Calculated properties

When an H atom (neighbours In at 2.05 Å (which has 6 O), In at 2.19 Å (5 O); nearest O at 1.81 and 2.40 Å) at an O vacancy holding two H (charge +1; as two H on metals; the missing O was bonded to 1 In and 2 Ga; nearest metals Ga at 1.8 Å, In at 2.4 Å, In at 3.1 Å, Ga at 3.3 Å and Ga at 3.4 Å) in amorphous In-Ga-O with In:Ga = 1:2 is calculated with HSE06 on r²SCAN geometries (remark: a learned potential made the glass; this form is never the stable one in HSE06), the s-like net spin within the atom's PAW radius is 0.198 electrons.

When substitutional N at the O site in a-InGaZnO with In:Ga:Zn = 5:1:6 (charge +1, as N bonded to an O, with O bonded to Zn at 2.03 Å, In at 2.23 Å, and N bonded to Zn at 1.98 Å, In at 2.16 Å, In at 2.21 Å) is calculated with r²SCAN (remark: a learned potential made the glass), the O–N bond distance is 1.510 Å, the harmonic wavenumber of the highest localised defect vibration (host immobilised) is 783 cm⁻¹, the Bader partial charge on that oxygen is -0.88 e and the Bader partial charge on that nitrogen is -0.85 e.

When a surface S atom (bonded to Ge, and to Si of the adsorbate; accepting an H bond from S; 0.1 Å below the adsorbate-free surface's top heavy atom) beside the adsorbed product of the step S-H* + SiMe3(NMe2) → S-SiMe3* + HNMe2 on Ge(100)-(2×1) with one SH and one H coadsorbed on each dimer in a non-alternating arrangement along the row (areal coverage of 0.78 per square nanometer) is calculated with HSE06 ΔSCF on r²SCAN+rVV10 geometries (remark: its lab check passed, but had no case like this; the product may have lower forms), the binding energy E$_b$ of the sulfur 2p3/2 level with respect to the vacuum level of the surface without adsorbates (calibrated to one measured line) is 166.55 eV.

When an individual Mo ad-atom on Mo(110) whose topmost layer has one in four atoms replaced by Pb is calculated with transition-state theory on PBEsol with r²SCAN+rVV10's prefactor (remark: not checked against measurements; the adatom is metastable, as it's lower once it enters or rearranges the surface; the added element's arrangement is assumed), the site-to-site jump frequency per path along the easiest direction at 25 °C is 5.7e-14 s⁻¹, the site-to-site jump frequency per path along the easiest direction at 100 °C is 9.6e-09 s⁻¹, the site-to-site jump frequency per path along the easiest direction at 250 °C is 0.0086 s⁻¹ and the site-to-site jump frequency per path along the easiest direction at 400 °C is 17 s⁻¹.

When the reaction phenol → OPh* + H* (by O-H scission) on W(110) (clean surface) (1.13 nm² supercell, gas pressure 10 Pa) is calculated with transition-state theory on optB88-vdW//r²SCAN+rVV10 (remark: r2SCAN+rVV10 missed its lab check on sticking probabilities), the log10 of the site-normalized net reaction rate in s⁻¹ at 150 °C, with competing channels neglected is 4.4, the log10 of the site-normalized net reaction rate in s⁻¹ at 250 °C, with competing channels neglected is 4.4, the log10 of the site-normalized net reaction rate in s⁻¹ at 350 °C, with competing channels neglected is 4.3 and the log10 of the site-normalized net reaction rate in s⁻¹ at 450 °C, with competing channels neglected is 4.3.

When an O atom (bonded to 2 In and 1 Ga at 1.90 to 2.22 Å) in amorphous 3:1:2 indium-gallium-zinc oxide (quenched sample no. 5, free of defects) is calculated with LAK on r²SCAN geometries (remark: such values missed their lab check; a learned potential made the glass; the sign means little, as η is near 1), the ¹⁷O quadrupolar coupling constant C_Q is -3.15 MHz.

We ran HSE06 on r²SCAN geometries on an O atom (bonded to 2 In, 1 Ga and 1 Zn at 1.98 to 2.23 Å) in amorphous InGaZnO4 (defect-free, quenched sample 6) (remark: such values missed their lab check; a learned potential made the glass) and found that its ¹⁷O quadrupolar coupling constant C_Q is -3.16 MHz.

When an Ir-for-Ga substitution in wurtzite GaN [P6$_3$mc] (total spin moment of 1 μB in the +1 charge state and 2 μB in the 0 charge state) is calculated with DD-r²SCAN (remark: from an extrapolated curve; such barriers missed their lab check, and real ones can be far lower), the classical electron trapping barrier from configuration-coordinate potential energy curves, defect charge +1 before capture is 0.58 eV and the classical barrier for hole capture at charge state 0 (configuration-coordinate diagram) is 0.95 eV.

We ran r²SCAN on a Zr self-interstitial in ZrSi [Cmcm] (remark: this method missed its lab check on diffusion in compounds; its lowest form is Zr on Si's site plus Si interstitial; a lower path may exist) and found that its energy barrier for migration in the a direction, E$_m$ is 1.43 eV, its activation energy for diffusion along a (formation + migration), stoichiometric crystal at 300 °C is 9.62 eV, its activation energy for a-axis migration, measured from the lowest-lying metastable configuration on the path is 0.52 eV, its activation energy for migration along [010] is 1.57 eV, its activation energy Q for diffusion ∥ b, defect formation energy plus migration barrier, stoichiometric compound at 300 °C is 9.75 eV and its diffusion barrier along [010] with the lowest metastable state along the pathway as the energy zero is 0.65 eV.

We ran r²SCAN+rVV10//rev-vdW-DF2 on N$_2$* → 2 N* on Ru(10$\bar{1}$1) (remark: the same calculation in rev-vdW-DF2 missed its lab check) and found that its E$_a$ from the adsorbed reactant is 0.90 eV and its transition-state energy relative to the gas-phase reactant is -0.16 eV.

We ran RPBE on rescaled r²SCAN geometries on the Ag-Cl pair (Ag on Cu's site and Cl on Cu's site) in Cu [Fm-3m] (108-site supercell, 4.34 Å apart, on lattice sites 4.37 Å apart, sharing 2 host neighbours) (remark: the same calculation in r2SCAN missed its lab check on indium's pairs in Cu and Ag) and found that its E$_b$ (positive if bound) is 0.009 eV.

We ran r²SCAN ΔSCF on r²SCAN+rVV10 geometries on a C atom (bonded to 3 H and O; one of 3 alike) of gaseous trimethoxy(methyl)silane (SiMe(OMe)3) (isolated molecule) and found that its C 1s core ionization energy (vacuum-level reference, calibrated using one measured peak) is 292.20 eV, its XPS chemical shift of C 1s vs. C bonded to 4 H in CH$_4$(g) is 1.36 eV, its C 1s BE shift, initial-state part (reference: C bonded to 4 H in gas-phase CH$_4$) is 1.75 eV and its C 1s core-level shift minus its initial-state part, relative to C bonded to 4 H in gas-phase CH$_4$ is -0.39 eV.

We ran r²SCAN molecular dynamics on one impact of a neutral 5 eV Cl atom on Si(100)-(2×1) surface with all dimers doubly occupied by Cl (one per dimer atom) (incident along the normal, aimed at a point 0.1 Å from the highest Si atom, on a line that passes 0.75 Å from Cl 1.9 Å above the top and 0.10 Å from Si at the top, slab at 0 K, depths below the host's highest atom, negative above it) (remark: one trajectory, not a mean) and found that its distance from the projectile to the nearest atom at 88.4 fs is 2.54 Å, its distance from the projectile to the nearest atom at 129.9 fs is 2.52 Å, its distance from the projectile to the nearest atom at 171.9 fs is 3.11 Å, its distance from the projectile to the nearest atom at 213.7 fs is 2.54 Å, its distance from the projectile to the nearest atom at 285.3 fs is 2.50 Å and its distance from the projectile to the nearest atom at 324.3 fs is 1.99 Å.

We ran PBE0-D3(BJ) on r²SCAN+rVV10 geometries on the reaction Si-O + HF → Si-F + H-O of one molecule with one Si-O bond in BSG (Si$_{30}$B$_8$O$_{72}$, B:Si = 4:15) (for one 1.63 Å Si–O bond chosen for its low-energy transition state, attacked Si coordinated by 4 O, leaving O by 2 Si, Si–O–Si angle 133°) (remark: the same calculation in r2SCAN+rVV10 missed its lab check on reaction energies; the glass is a bond-switching model) and found that its ΔE$_{rxn}$ (vs. free molecule + empty glass, negative = favourable) is -0.09 eV.

We ran rev-vdW-DF2 on Al/Rh-terminated RhAl(110) with adsorbed Al(CH$_2$CHCH$_2$)I$_2$ (remark: some starts fell apart, so it may be short-lived) and found that its minimum bond length from adsorbed-species aluminum to surface rhodium is 2.37 Å, its shortest bond from adsorbate Al to surface Al is 3.08 Å, its minimum bond length from adsorbed-species carbon to surface rhodium is 2.39 Å, its minimum bond length from adsorbed-species iodine to surface rhodium is 2.77 Å, its minimum bond length from adsorbed-species iodine to surface aluminum is 3.23 Å and its longest C-C bond length in the adsorbate is 1.46 Å.

We ran r²SCAN-D4//ωB97X-D3(BJ) on dissociative electron attachment to gas-phase AuCl(PH$_3$) yielding Cl⁻ and Au(PH$_3$) (remark: not checked against measurements) and found that its thermodynamic energy threshold E$_{thr}$ at 0 K is 0.90 eV.

When a Ga atom (bonded to 4 O at 1.82 to 1.86 Å) in amorphous 1:2:1 indium-gallium-zinc oxide (quenched sample no. 2, free of defects) is calculated with LAK on r²SCAN geometries (remark: such values missed their lab check; a learned potential made the glass), the C_Q(⁷¹Ga) is -15.0 MHz.

When a surface Zn atom (bonded to 4 O; 0.8 Å below the surface's top heavy atom; one of 8 alike) of bare wurtzite ZnO(10-10) is calculated with HSE06 ΔSCF on r²SCAN+rVV10 geometries, the Zn 2p3/2 relative binding energy (substrate line set to zero) is -0.36 eV.

We ran r²SCAN + T-matrix and Boltzmann transport on H on N's site in wurtzite AlN [P63mc] (neutral, H relaxed off the site, like an interstitial beside a vacancy, 1e20 defects/cm³) (remark: this method missed its lab check) and found that its defect contribution to the mean phonon scattering rate at 2 THz is 1.7 ns⁻¹, its defect contribution to the mean phonon scattering rate at 3 THz is 13 ns⁻¹, its defect contribution to the mean phonon scattering rate at 4 THz is 87 ns⁻¹, its defect contribution to the mean phonon scattering rate at 6 THz is 150 ns⁻¹, its defect contribution to the mean phonon scattering rate at 8 THz is 110 ns⁻¹ and its defect contribution to the mean phonon scattering rate at 12 THz is 120 ns⁻¹.

When the reaction CF3COOH → C2HO2F3(CH3)* (in which the surface's Si-C bond parts, with what it took from the surface in brackets) on methyl-functionalized amorphous SiO$_2$ (model of SiOCH) with 2.8 Si-CH$_3$/nm² and 1.4 OH/nm² (1.45 nm² supercell, gas pressure 10 Pa) is calculated with transition-state theory on ωB97M-V//r²SCAN+rVV10 (remark: r2SCAN+rVV10 missed its lab check on sticking probabilities; one patch of a glass that a learned potential made; the slab may have a lower form; with estimated vibrations), the log10 of the site-normalized net reaction rate in s⁻¹ at 150 °C, with competing channels neglected is -26.4, the log10 of the site-normalized net reaction rate in s⁻¹ at 250 °C, with competing channels neglected is -21.6, the log10 of the site-normalized net reaction rate in s⁻¹ at 350 °C, with competing channels neglected is -18.3 and the log10 of the site-normalized net reaction rate in s⁻¹ at 450 °C, with competing channels neglected is -15.9.

We ran HSE06 + Boltzmann transport with a constant mean free path on Ir$_3$Sn$_7$ [Im$\bar{3}$m] (structure optimized with r2SCAN) (remark: not checked against measurements; its Fermi surface is small, so slight doping could change this greatly) and found that its Δρ$_⊥$/ρ$_0$ (orbital, averaged over three axes, Bλ = 100 T·nm) is 5.6 %, its Δρ$_⊥$/ρ$_0$ (orbital, averaged over three axes, Bλ = 1000 T·nm) is 320 %, its longitudinal orbital magnetoresistance Δρ/ρ at Bℓ = 100 T nm, averaged over three axes is 0.72 % and its longitudinal orbital magnetoresistance Δρ/ρ at Bℓ = 1000 T nm, averaged over three axes is 3.6 %.

When a surface Al atom (bonded to 3 O, and to N of the adsorbate; 0.3 Å above the adsorbate-free surface's top heavy atom; one of 2 alike) beside intact adsorbed SiH(NMe2)3 on bare α-Al2O3(0001) (coverage 0.73 per nm²) is calculated with PBEsol ΔSCF on r²SCAN+rVV10 geometries (remark: its lab check passed, but had no case like this; its calibration, in a metal, may not carry over), the binding energy E$_b$ of the aluminum 2p3/2 level with respect to the vacuum level of the surface without adsorbates (calibrated to one measured line) is 78.24 eV.

When the initial uptake of MoO2Cl2 after the inhibitor 3-hexyne (100 Pa; a layer with a one-molecule gap in each cell wherever it stays) on amorphous MoO$_3$ slab model of molybdenum native oxide with 4.1 OH/nm² compared to an amorphous HfO$_2$ slab with 6.7 OH/nm² (P$_{prec}$ = 10 Pa) is calculated with transition-state theory on optB88-vdW//r²SCAN+rVV10 (no better than guessing on published processes) (remark: r2SCAN+rVV10 missed its lab check on sticking probabilities; first steps on ideal surfaces, not a film's selectivity; one patch of a glass that a learned potential made; the limits are for a further step that takes 1 s or no time; this approach missed its lab check on selectivity; uptake on oxidised Mo is rough), the lower limit of log10 of the uptake rate on oxidised Mo over that on HfO$_2$ at 400 °C is -5.2, the lower limit of log10 of the uptake rate on oxidised Mo over that on HfO$_2$ at 550 °C is -4.9, the log10 of the oxidized-Mo/HfO$_2$ uptake rate ratio, upper limit, at 400 °C is -2.0 and the log10 of the oxidized-Mo/HfO$_2$ uptake rate ratio, upper limit, at 550 °C is -2.3.

When an In atom (neighbours O at 2.07, 2.14, 2.23, 2.25 and 2.30 Å; H at 1.77 Å; nearest metal In at 3.00 Å; 1.77 Å from the defect) at interstitial H (charge -1; as H on metal; nearest metals In at 1.8 Å, In at 2.2 Å, In at 2.5 Å, In at 3.0 Å and In at 3.1 Å) in amorphous In-Ga-O with In:Ga = 3:1 is calculated with r²SCAN (remark: such values missed their lab check, which had only other elements; a learned potential made the glass; usually not the lowest form at this charge), the quadrupole coupling constant C_Q of ¹¹⁵In is -329 MHz and the η (EFG) is 0.50.

When the gas-phase reaction Ir(EtCp)(chd) → Ir(EtCp) + chd (chd: 1,3-cyclohexadiene) is calculated with optB88-vdW//PBE0-D3(BJ) (remark: not checked against measurements), the enthalpy of reaction at 298 K is 432.3 kJ/mol.

When a Ge-for-N substitution in beta-Si$_3$N$_4$ [P6$_3$/m] (N site with Si coordination number 3 and average bond distance 1.73 Å, supercell moment 0 μB for charge +3, 1 μB for charge +2, metastable atomic arrangement for charge +3) is calculated with DD-r²SCAN (remark: a lower electronic state was found; one charge is never the lowest (negative U); such values missed their lab check), the energy released on relaxing charge state +3 from the equilibrium geometry of charge state +2 to its own is 1.29 eV and the energy released on relaxing charge state +2 from the equilibrium geometry of charge state +3 to its own is 1.88 eV.

We ran ωB97M-V//ωB97X-D3(BJ) on dissociative electron attachment to gas-phase RhOBr$_2$ yielding Br⁻ and RhOBr (remark: not checked against measurements) and found that its thermodynamic energy threshold E$_{thr}$ at 0 K is -1.11 eV.

We ran PBEsol on perovskite CaTiO3 with 5 Sn for Ti in 8 formula units (one quasi-random cell, stress-free) (remark: not checked against measurements) and found that its energy of formation from the perovskites, 0.375 CaTiO$_3$ + 0.625 CaSnO$_3$ is 37.7 meV per formula unit.

We ran PBE0-D3(BJ)//ωB97X-D3(BJ) on the ionizing collision of an electron with a free (CH$_2$SiH$_3$)$_2$ molecule producing SiH$_3$CH$_2$CH$_2$SiH$_2$ + H⁺ + 2e (parent molecule: 1,4-disilabutane) (remark: not checked against measurements) and found that its thermodynamic energy threshold E$_{thr}$ at 0 K is 17.35 eV.

When an O atom (bonded to 3 Al of the surface) of the adsorbed product of the step MoO2Cl2 → MoOCl2* + O* on bare Al(111) slab (areal coverage of 0.91 per square nanometer) is calculated with RPBE ΔSCF on r²SCAN+rVV10 geometries (remark: its lab check passed, but had no case like this; the product may have lower forms), the O 1s BE (vs. E$_F$, one-point calibration to experiment) is 530.95 eV.

We ran LC-ωPBE + transition-state theory with a kT/h prefactor on a Si dangling bond (backed by two C and one N) near the interface of nitrided SiO2 on 4H-SiC(11-20) (0.6 Å into the 4H-SiC from interface 2, total charge 0, reaction: Si• + HF → Si-F + H) (remark: one path at one site in one model; not checked against measurements) and found that its common logarithm of the forward rate coefficient in s⁻¹, with zero-point correction, at 125 °C is 5.1, its common logarithm of the forward rate coefficient in s⁻¹, with zero-point correction, at 400 °C is 8.5, its common logarithm of the zero-point-corrected back-reaction rate in s⁻¹ at 125 °C is -10.3 and its common logarithm of the zero-point-corrected back-reaction rate in s⁻¹ at 400 °C is -0.6.

We ran B3LYP-D4/C-PCM on the first transition state in the aqueous cleavage of the Si-O bond of SiH3-OH by F⁻ (3 further explicit waters, etchant at 1 mol/L, associative path; at this point: Si-F forms) and found that its silicon–oxygen separation along the bond to the leaving group is 1.669 Å, its unsigned wavenumber of the imaginary mode is 90 cm⁻¹, its internuclear distance of the nascent Si–F bond is 2.220 Å and its angle between the forming bond and the leaving-group bond is 85 °.